When a statistically disordered mixed crystal of Ga0.5Rh1.5O3 (R-3c, #167) is calculated with DFT (r2SCAN), the mean nearest neighbour distances (Ga–O) is 2.01 Å and the mean nearest neighbour distances (Rh–O) is 2.05 Å.

We ran r2SCAN+U on a statistically disordered mixed crystal of Ni0.875Ge0.125O (Fm-3m, #225) and found that its mean nearest neighbour distances (Ni–O) is 2.12 Å and its mean nearest neighbour distances (Ge–O) is 2.29 Å.

When a random alloy of Co0.75Zn0.25PtF6 (R-3) is calculated with r2SCAN+U, the mean nearest neighbour distances (Co–F) is 2.02 Å and the mean nearest neighbour distances (Zn–F) is 2.02 Å.

When a statistically disordered mixed crystal of V0.25Al1.75O3 (R-3c, #167) is calculated with r2SCAN+U, the mean nearest neighbour distances (V–O) is 2.00 Å and the mean nearest neighbour distances (Al–O) is 1.92 Å.